{"compound": "a-InGaZnO4 (cooling rate 270 K/ps)", "system": "Zn atom (neighbours O at 1.97, 2.01 and 2.01 Å; H at 1.80 Å; nearest metal Ga at 2.78 Å; 1.8 Å from the defect) at an O vacancy holding one H (charge +1; as H on metal; the missing O was bonded to 1 In, 1 Ga and 1 Zn; nearest metals Ga at 1.8 Å, Zn at 1.9 Å, In at 2.2 Å, Zn at 3.2 Å and Ga at 3.2 Å)", "method": "r2SCAN", "remark": "not checked against measurements; a learned potential made the glass; without the cell's charged background, about 0.2 eV higher per unit of positive charge; with the core hole its sign may differ", "ΔE_B(Zn 1s, initial state) with respect to the pristine-film Zn average [eV]": 0.68, "change in the atom's initial-state Zn 1s binding energy on introducing the defect [eV]": 0.92}